Computed values

DFT-r2SCAN run on BaBi2Ca2OSr (I4mm) finished: calculated minimum direct band gap = 0.964 eV
DFT (LDA) run on LiMgP (R-3m) finished: calculated minimum direct band gap = 2.011 eV
DFT-PBEsol run on ordered ZnS0.25Se0.75 (P-43m), under 2 GPa pressure finished: calculated minimum direct band gap = 1.498 eV
B1WC run on RbTe2Y (R3m) finished: calculated minimum direct band gap = 2.858 eV
DFT-HSE06 run on MgPb3SnS5 (R3m), -1.2% uniaxial strain along [0001] finished: calculated minimum direct band gap = 0.705 eV, elastic strain energy = 0.739 meV/atom, σ (uniaxial, tension positive) = -0.807 GPa
r²SCAN+D4 run on BiMgO3 (R-3), +1% isotropic strain within the (10-10) plane finished: calculated minimum direct band gap = 1.403 eV
DFT (LDA) run on Ag2CaCl6Sn (R3) finished: calculated minimum direct band gap = 2.726 eV
DD-PBE0 run on ordered Mg0.75Cd0.25O (P-43m), in the unit cell of Mg3ZnO4 finished: calculated minimum direct band gap = 4.989 eV
DFT-HSE06 run on IrRbSe2 (R-3m) finished: calculated minimum direct band gap = 2.139 eV, m_h* (harmonic average over directions) = 0.814 m_0
HISS run on BaF6Si (Fm-3m) finished: calculated minimum direct band gap = 10.15 eV
DFT (LDA) run on Cl4Cs2RbTl (I4/mmm) finished: calculated minimum direct band gap = 3.650 eV
DFT-r2SCAN run on SbSrZn (C2/m) finished: calculated minimum direct band gap = 0.841 eV
DD-RSH-CAM run on Ba2CdO3 (C2/c) finished: calculated minimum direct band gap = 4.606 eV
HSE06+D3(BJ) run on Cl3H3S3TiZr2 (Cm) finished: calculated minimum direct band gap = 2.604 eV, m_h* (harmonic average over directions) = 0.866 m_0, shear modulus (VRH average) = 34.43 GPa, modulus of elasticity (Hill average) = 85.65 GPa, Voigt-Reuss-Hill Poisson ratio ν_VRH = 0.244
DFT-HSE06 run on O3PbTi (P21/m), +3% equibiaxial strain in (100), other strain components zero finished: calculated minimum direct band gap = 4.349 eV, elastic strain energy = 10.88 meV/atom, average of the two in-plane principal stresses (tension taken as positive) = 3.556 GPa
DFT-HSE06 run on HNaS (P21/m), in the unit cell of NaHSe finished: calculated minimum direct band gap = 3.960 eV